Y3AuAl3Ge2 (P-62m); HSE; theoretical band gap 0.00 eV
Mg2Sc2Ni (I4/mmm), -1% biaxial strain in the (001) plane; OFR2; density of states within about 0.2 eV of the Fermi level 0.545 states/eV per atom; energy relative to the unstrained cell 1.130 meV/atom; mean in-plane stress, positive in tension -0.709 GPa